We ran ωB97M-V//r²SCAN+rVV10 on the reaction O-H* + MoOF4 → O-MoOF3* + HF on hydroxylated ZrO₂(1̄11) in the monoclinic phase, with 4.5 bridging OH/nm² (lateral cell area: 1.33 nm²) (remark: r2SCAN+rVV10 missed its lab check on barriers; a lower path may exist; includes a rearrangement of the surface) and found that its E_a from the adsorbed state is 0.93 eV.
We ran optB88-vdW//rev-vdW-DF2 on the elementary step BHCl₂* + * → BHCl* + Cl* on Ir(111) (remark: the same calculation in rev-vdW-DF2 missed its lab check) and found that its E_a from the adsorbed reactant is 0.13 eV and its apparent activation energy relative to the gas-phase reactant is -1.12 eV.
When anatase-phase TiO₂ with 2 Ti replaced by In and 2 O replaced by F in a cell of 8 formula units (energetically most favorable arrangement found, stress-free (P4̄21m), referred to the ideal anatase cell with a ≤ b) is calculated with LDA (remark: the same calculation in PBEsol on the r2SCAN+rVV10 structure missed its lab check), the optical dielectric constant along the a axis is 5.58, the ε_∞ along b is 5.58 and the optical-frequency dielectric constant for E ∥ c is 5.51.
We ran r²SCAN+rVV10 on the reaction Ru(tmm)(CO)3 → C7H5O3Ru* + H* (by C-H scission; Ru(tmm)(CO)3 = tricarbonyl(trimethylenemethane)ruthenium) at a full inhibitor layer of (dimethylamino)trimethylsilane (bound by SiMe3(NMe2) → SiC5H14N* + ½ H2; 1.8 per nm²) on Pt (111), bare (lateral cell area: 1.67 nm²) (remark: not checked against measurements; other bonds change too; the inhibitors move aside, over an unknown barrier) and found that its final-state energy with products adsorbed, relative to reactants at infinite separation is -1.13 eV.
When the band of the antisymmetric Si-H stretch of SiH3 bonded to Ge (2 modes per cell) at the reacting site after the step SiH4(g) → SiH3* + H* (at neighbouring atoms of two dimers in one row (bare Ge and bare Ge)) on clean Si(001)-(2×1) surface (lateral cell size 2.4 nm²) is calculated with r²SCAN+rVV10 (remark: the product may have lower forms), the intensity-weighted harmonic frequency ΣI_iω_i/ΣI_i is 2229 cm⁻¹, the Morse-corrected vibrational frequency is 2152 cm⁻¹ and the harmonic vibrational frequency upon H-to-D isotopic substitution is 1611 cm⁻¹.
We ran r²SCAN-D4/SMD//B3LYP-D4 with no outer waters on the aqueous conversion of [WO2(C6H4NO2)(OH)(H2O)] (distorted octahedral, singlet, ligand bound by 1 carboxyl O and 1 ring N) to [WO2(C6H4NO2)(OH)] (trigonal bipyramidal, singlet, ligand bound by 1 carboxyl O and 1 ring N) (balanced by liquid water; ligand, in any protonation state: picolinate) (remark: not checked against measurements) and found that its change in standard Gibbs free energy at 25 °C is 19.2 kJ/mol.
We ran TASK on r²SCAN+rVV10 geometries on hexagonal MoSe₂ (2H, P63/mmc) with 12.5% V occupancy of the Mo site (2.0×10²¹ V atoms/cm³) (layered bulk crystal, periodic neutral dopants, pristine r2SCAN+rVV10 cell, no SOC) (remark: not checked against measurements) and found that its total magnetic moment per dopant is 0.70 Bohr magnetons, its atom-resolved magnetic moment M(V) is 0.76 Bohr magnetons and its magnetic moment on the nearest neighbors of V is -0.20 Bohr magnetons.
We ran HSE06-D3(BJ) on r²SCAN+rVV10 geometries on a stack of α-In2Se3 (fourfold side down), α-In2Se3 (fourfold side up) and α-In2Se3 (fourfold side down) (bottom to top) in AbBcA BaCcB CaAbC stacking (sites lettered from the bottom, anions in capitals) (remark: not checked against measurements) and found that its dipole potential step (upper vacuum relative to lower vacuum) is -1383.8 mV and its vertical electric polarisation P_2D (upwards taken as positive) is -12.252 pC/m.
When the reaction O-H* + HfCpCl3 → O-Hf(C5H5)Cl2* + HCl (HfCpCl3 = trichloro(cyclopentadienyl)hafnium) at a full inhibitor layer of bis(dimethylamino)dimethylsilane (bound by SiMe2(NMe2)2 + H* → SiC4H12N* + C2H7N; 2.1 per nm²) on amorphous SiO2 with 4.1 OH per nm² (1.45 nm² cell, gas at 10 Pa) is calculated with transition-state theory on optB88-vdW//r²SCAN+rVV10 (remark: not checked against measurements; one patch of a glass that a learned potential made; the slab has a lower form; with estimated vibrations), the Arrhenius activation energy of the surface reaction starting from the adsorbed state at 250 °C is 1.08 eV, the common logarithm of the forward reaction rate coefficient (per second, from the adsorbed state) at 250 °C is 0.8, the log10 of the reverse rate constant in s⁻¹ at 250 °C is 10.8 and the log10 of the reactive sticking probability at 250 °C is -8.4.
When TiN (Fm-3m) (in compression along [110], other stresses relaxed) is calculated with r²SCAN (remark: past the first instability in r2SCAN), the compressive Cauchy stress at a compressive strain of 26% is 137.7 GPa, the compressive Cauchy stress at a compressive strain of 26.5% is 134.4 GPa, the compressive Cauchy stress at a compressive strain of 27% is 127.4 GPa and the compressive Cauchy stress at a compressive strain of 28% is 126.7 GPa.
When the reaction H2O(g) → O(surface) + H2(g) on initially bare Cu(111), after adsorbing 13.7 O per nm² (0.66 nm² cell) is calculated with RPBE//r²SCAN+rVV10 (remark: r2SCAN+rVV10 missed its lab check; a rebuilt layer, which a real surface needn't reach), the average ΔE of reaction over the coverage range from zero to the present coverage is 1.38 eV.
We ran r²SCAN+rVV10 on an isolated slab with 8 metal-atom layers built from bulk ferroelectric Pca21 Hf₀.₅Zr₀.₅O₂ in the (011) orientation (polar axis c, Hf and Zr in alternate planes, with 1 × (O replaced by N on the positive face and H⁺ added on the negative face) per 37 Å² cell) (remark: not checked against measurements) and found that its average metal–oxygen bond distance for O bonded to 2 cations at the negatively poled surface is 2.06 angstrom, its average Bader charge of O bonded to 2 cations at the negative polar face is -1.31 e, its average metal–oxygen bond distance for O bonded to 3 cations at the negatively poled surface is 2.12 angstrom, its average Bader charge of O bonded to 3 cations at the negative polar face is -1.31 e, its average bond length of OH coordinated to 2 cations on the negatively polarized surface is 2.21 angstrom and its mean q_Bader of OH bound to 2 cations (P− surface) is -0.72 e.
We ran B2GP-PLYP-D3(BJ)//ωB97X-D3(BJ) on dissociative ionization of gaseous HfHF into HfF + H⁺ + 2 e⁻ by electron impact (remark: not checked against measurements) and found that its minimum energy thermochemically required for the reaction at 0 K is 16.12 eV.
We ran HSE06 on r²SCAN geometries on an O atom (bonded to 2 In and 1 Ga; 3.23 Å from the defect) at interstitial H (charge +1; as a hydroxyl; nearest metals In at 2.4 Å, In at 2.8 Å, Zn at 2.8 Å, In at 2.8 Å and In at 2.9 Å) in amorphous In-Ga-Zn oxide (In:Ga:Zn = 3:1:1) (remark: such values missed their lab check; a learned potential made the glass) and found that its ¹⁷O quadrupole coupling C_Q (eQV_zz/h) is 5.63 MHz.
We ran PBE0-D3(BJ)/SMD//B3LYP-D4 on hydrolytic cleavage of the scandium–oxygen bond of the Sc₂O₃ model compound ScF₂(H₂O)-OSc(OH)₂(H₂O) by H₃O⁺ in aqueous acid (with 3 extra water molecules treated explicitly, 1 mol L⁻¹ etchant, via hydrolysis) (remark: this method missed its lab check; includes the metal's uptake of water; the metal may hold too few waters; forms with a further bridge, which can be much lower, were left out) and found that its ΔG_RC relative to isolated reactants (T = 25 °C) is -86.9 kJ/mol, its activation free energy ΔG‡ for breaking the Sc-O bond at 25 °C (referenced to infinitely separated reactants) is -42.3 kJ/mol and its relative Gibbs energy of the post-reaction complex (25 °C, separated reactants as zero) is -77.9 kJ/mol.
We ran ωB97M-V/SMD//B3LYP-D4 on the third transition state in the aqueous cleavage of the Si-N bond of Si(NH2)(OH)2-NHSiH3 (a cluster model of silicon nitride) by acid hydrolysis with H3O⁺ (3 further explicit waters, etchant at 1 mol/L, associative path; at this point: H transfer) and found that its WBI of the Si–N bond to the leaving group is 0.61, its IAO partial charge of the central Si is 1.83 e and its IAO atomic charge on the departing N atom is -1.08 e.
When Ti at the coincidence interface of Cu(111) with Ti(0001) (substituting on the most compressed Cu site, one solute atom per 0.66 nm², matched at 4:3 surface cells, rotated by 30°, Ti strained by -0.6% and -0.6%) is calculated with r²SCAN (remark: not checked against measurements; an idealized interface, with no sites tried inside the Ti), the energy change on moving the solute from a substitutional site in bulk Cu to the segregation site is -0.02 eV.
We ran LAK on r²SCAN geometries on an O atom (bonded to 2 Ga and 1 Zn; 3.75 Å from the defect) at interstitial H (charge -1; as a hydroxyl; nearest metals Zn at 2.6 Å, In at 2.6 Å, In at 2.7 Å, Ga at 3.0 Å and Ga at 3.1 Å) in amorphous In-Ga-Zn oxide (In:Ga:Zn = 1:3:2) (remark: such values missed their lab check; a learned potential made the glass; metals trap two of the electrons, and in HSE06 such forms are almost never as stable as charge +1) and found that its ¹⁷O quadrupole coupling C_Q (eQV_zz/h) is -3.11 MHz.
We ran ωB97M-V//r²SCAN+rVV10 on the ligand transfer F* + In(CH3)3 → CH3* + InF(CH3)2, which hands CH3 to a top Zn atom (originally bonded to 4 F and 1 O) on (101̄0) surface of fluorinated wurtzite-type ZnO, 11.9 F atoms/nm² (lateral cell area of 1.34 nm²) (remark: not checked against measurements; the surface is metastable, as it has a lower form) and found that its energy of reaction from isolated reactants to desorbed products, with the surface in its most stable structure found is 0.20 eV.
We ran r²SCAN-D4//ωB97X-D3(BJ) on the F⁻ + IrOF⁺ ion-pair channel of gas-phase IrOF₂ under electron impact (remark: not checked against measurements) and found that its minimum energy thermochemically required for the reaction at 0 K is 10.88 eV.
We ran HSE06 + Boltzmann transport with a constant mean free path on Heusler LiAg2In (Fm-3m) (r2SCAN structure) (remark: the same calculation in r2SCAN missed its lab check) and found that its n_H(295 K) from the magnitude of the mean Hall coefficient is 9.63 ×10²² cm⁻³ and its Hall mobility μ_H at 295 K per nanometer of mean free path is 0.684 cm²/(V s).
When the reaction Cu(iPr-amd)* → Cu* + iPr-amd* on Al-terminated θ-CuAl2(001) precovered with 15.9 Al per nm² (1.83 nm² cell, iPr-amd: N,N'-diisopropylacetamidinate) is calculated with optB88-vdW//rev-vdW-DF2 (remark: the same calculation in rev-vdW-DF2 missed its lab check on clean surfaces' barriers; the barrier may be too high, as the path starts above the reactants' lowest state; the saddle has no imaginary mode on a rigid slab), the E_a from the adsorbed reactant is 0.36 eV, the apparent activation energy relative to the gas-phase reactant is -4.34 eV and the transition-state destabilization relative to the clean surface, both energies referenced to the gas (positive = less stable) is -0.48 eV.
We ran HSE06 (partly with r²SCAN force constants) + T-matrix and Boltzmann transport on a substitutional chlorine impurity in cubic C (carbon) (Fd3̄m) (defects of charge +1 at 1 × 10²⁰ cm⁻³, no scattering by free electrons or holes) (remark: the same calculation in r2SCAN missed its lab check on dopants that give free carriers; from a small supercell, whose images affect the defect strongly) and found that its mean rate of pure mass-difference scattering of phonons by defects at 4 THz is 0.17 ns⁻¹, its mean rate of pure mass-difference scattering of phonons by defects at 6 THz is 1.1 ns⁻¹, its mean rate of pure mass-difference scattering of phonons by defects at 8 THz is 4.6 ns⁻¹, its mean rate of pure mass-difference scattering of phonons by defects at 12 THz is 73 ns⁻¹, its mean rate of pure mass-difference scattering of phonons by defects at 16 THz is 140 ns⁻¹ and its mean rate of pure mass-difference scattering of phonons by defects at 24 THz is 67 ns⁻¹.
We ran binary-encounter-Bethe (BEB) theory on Hartree-Fock orbitals with an ωB97M-V threshold on gaseous Nb(NtBu)Cl3 (name: (tert-butylimido)trichloroniobium) (remark: not checked against measurements; Hartree-Fock's electronic state may differ from DFT's) and found that its peak electron-impact total ionization cross section (TICS) is 24.6 Å² and its electron impact energy at maximum σ_ion is 75 eV.
We ran ωB97M-V/SMD//B3LYP-D4 on H₃PO₄-assisted hydrolysis of the Si–N bond in the silicon nitride cluster model Si(NHSiH₃)(NH₂)₂-NHSiH₃ in aqueous solution (associative pathway, 3 additional explicit waters, etchant concentration 1 mol/L) (remark: this method missed its lab check) and found that its ΔG_RC relative to isolated reactants (T = 25 °C) is -13.9 kJ/mol, its G_rel of the 1st TS (forming Si–O bond, 25 °C, zero at separated reactants) is 17.4 kJ/mol, its Gibbs energy change from the separated reactants to the first intermediate (adduct) at 25 °C is 1.4 kJ/mol, its Gibbs energy ΔG of transition state 2 (transfer of hydrogen) relative to the infinitely separated reactants at 25 °C is 12.8 kJ/mol, its free energy of intermediate 2 (an adduct) with respect to the isolated reactants at 25 °C is 11.8 kJ/mol and its ΔG(INT3, adduct) vs. separated reactants at 25 °C is -48.3 kJ/mol.
When a Ga atom (bonded to 4 O and 1 H; to 4 O without the defect; 2.03 Å from the defect) at interstitial H (charge -1; as H on metal; nearest metals Ga at 1.6 Å, Ga at 2.0 Å, In at 2.6 Å, Zn at 3.5 Å and Zn at 3.5 Å) in non-crystalline InGaZnO₄ formed by cooling at 270 kelvin per picosecond is calculated with r²SCAN (remark: such values missed their lab check; a learned potential made the glass; usually not the lowest form at this charge), the ⁷¹Ga quadrupole coupling constant (C_Q) is -33.9 MHz and the electric-field-gradient (EFG) asymmetry η is 0.51.
When AuCu3-type ScIn₃ (structure optimized with r2SCAN) is calculated with r²SCAN + Boltzmann transport with a constant mean free path (remark: this method missed its lab check), the n_H(295 K) from the magnitude of the mean Hall coefficient is 3.81 ×10²² cm⁻³ and the Hall mobility μ_H at 295 K per nanometer of mean free path is 1.47 cm²/(V s).
We ran r²SCAN on the bcc Mo Σ13 (431)[1̄11] symmetric tilt grain boundary containing B (most stable interstitial segregation site, A = 1.01 nm² per solute atom) (remark: this method missed its lab check) and found that its segregation energy relative to an interstitial site in bulk Mo (negative = favorable segregation) is -2.60 eV.
We ran scalar-relativistic ωB97M-V on the calcium–scandium neutral-atom pair in isolation (lowest-energy state found, zero impact parameter, as a function of c.m. collision energy) (remark: not checked against measurements) and found that its minimum approach distance at an energy of 1 eV is 2.500 angstrom, its minimum approach distance at an energy of 3 eV is 2.006 angstrom, its minimum approach distance at an energy of 10 eV is 1.595 angstrom, its minimum approach distance at an energy of 30 eV is 1.286 angstrom, its minimum approach distance at an energy of 100 eV is 0.962 angstrom and its minimum approach distance at an energy of 300 eV is 0.719 angstrom.
When the reaction [C6H5S]* + MoO2Cl2 → Cl* + [C6H5S]MoO2Cl at a full inhibitor layer of benzenethiol (bound by PhSH + OH* → C6H5S* + H2O; 2.7 per nm²) on amorphous Al2O3 with 7.2 OH per nm² (1.11 nm² cell, gas at 10 Pa) is calculated with transition-state theory on r²SCAN+rVV10 (remark: not checked against measurements; from a constrained structure, not a true saddle; one patch of a glass that a learned potential made; the slab has a lower form; with estimated vibrations), the Arrhenius activation energy of the surface reaction starting from the adsorbed state at 400 °C is 0.31 eV, the log10 of the first-order pre-exponential factor for reaction of the adsorbed species in s⁻¹ at 400 °C is 13.2, the common logarithm of the forward reaction rate coefficient (per second, from the adsorbed state) at 400 °C is 10.9, the log10 of the reverse rate constant in s⁻¹ at 400 °C is 8.6 and the log10 of the reactive sticking probability at 400 °C is 0.0.
When the gas-phase reaction Si3H8 + HF → SiH(SiH3)2F + H2 is calculated with PBE0-D3(BJ) (remark: not checked against measurements; the barrier from the reactants' complex may be much higher), the Δ‡H (one step, 298 K, from separated reactants) is 125.6 kJ/mol and the Eyring activation entropy of one step at 298 K and 1 bar, with separated reactants as reference is -134 J/(mol K).
When an O atom (bonded to 4 Zn at 1.93 to 2.07 Å) in amorphous In-Zn-O with In:Zn = 1:5 (no defects, quench #2) is calculated with HSE06 on r²SCAN geometries (remark: such values missed their lab check; a learned potential made the glass), the ¹⁷O quadrupole coupling C_Q (eQV_zz/h) is -1.43 MHz.